Simulation summary

At the LDA level, Ga incorporated on the Pb sublattice in Pb<sub>2</sub>S<sub>6</sub>Ti (#164) (1 out of 8) shows a computed energy gap between occupied and unoccupied states of 0.000 eV.
According to r2SCAN, a neutral In antisite on the Ga site (site 2 of 4) in ordered In<sub>0.2</sub>Ga<sub>0.8</sub>As (#8) (periodic cell with 30 atoms) has a computed energy gap between occupied and unoccupied states of 0.152 eV.
According to PBEsol, a neutral P interstitial in ordered GaP<sub>0.25</sub>Sb<sub>0.75</sub> (#38) (periodic cell with 32 atoms) has a computed energy gap between occupied and unoccupied states of 0.000 eV.
According to PBE0, a neutral vacancy on the Sb sublattice (site 3 of 6) in Al<sub>5</sub>GaSb<sub>6</sub> (#6) (periodic cell with 24 atoms) has a computed energy gap between occupied and unoccupied states of 0.000 eV.
According to HSE06@PBE, N incorporated on the S sublattice (6-fold site) in GeRb<sub>2</sub>S<sub>3</sub> (#12) (16.7% N-doped) has a computed energy gap between occupied and unoccupied states of 2.029 eV, a net μ<sub>spin</sub> per cell of 1 Bohr magnetons and a maximum local spin moment of 0.291 Bohr magnetons.
According to PBEsol, Sn incorporated on the In sublattice in InNi<sub>2</sub>O<sub>6</sub>Sb (#146) (1 out of 4) (remark: doubtful) has a computed energy gap between occupied and unoccupied states of 0.000 eV.
At the PBE+D3(BJ) level, a neutral vacancy on the Bi sublattice (site 2 of 4) in Bi<sub>2</sub>SbTe<sub>3</sub> (#156) (periodic cell with 36 atoms) shows a computed energy gap between occupied and unoccupied states of 0.000 eV.
According to PBE+D3(BJ), In3GaSe3S (P3m1) (under +3% of biaxial strain in the (0001) plane (on the ordered crystal's own axes)) has a computed energy gap between occupied and unoccupied states of 0.000 eV.
According to LDA, Al incorporated on the Ge sublattice (site 4 of 5) in ordered Si<sub>0.125</sub>Ge<sub>0.875</sub> (#38) (1 out of 28) has a computed energy gap between occupied and unoccupied states of 0.000 eV.
At the LDA level, HfS<sub>8</sub>Ti<sub>2</sub>Zr (#10) shows a computed energy gap between occupied and unoccupied states of 0.000 eV.
According to r²SCAN+D3(BJ), a neutral vacancy on the Te sublattice (site 4 of 9) in Bi<sub>4</sub>InSbTe<sub>9</sub> (#1) (periodic cell with 30 atoms) has a computed energy gap between occupied and unoccupied states of 0.034 eV.
At the PBE+D3(BJ) level, Fe incorporated on the Ga sublattice (site 4 of 4) in ordered GaSe<sub>0.75</sub>S<sub>0.25</sub> (#156) (+2% (0001) epitaxial strain, dopant fraction 1/16) shows a computed energy gap between occupied and unoccupied states of 0.000 eV.